{"formula": "2H-WSe2", "sg": "P63/mmc", "case": "Re on W's site next to a vacancy of Se, 2H polytype, at the measured lattice, charge +1, atom: W with 5 Se at 2.49 to 2.53 Å and 1 Re at 3.07 Å, 2.5 Å from the defect", "xc": "r2SCAN ΔSCF", "remark": "such values missed their lab check, which had only other elements", "initial-state part of the W 4f shift (relative to the perfect crystal) [eV]": 0.56}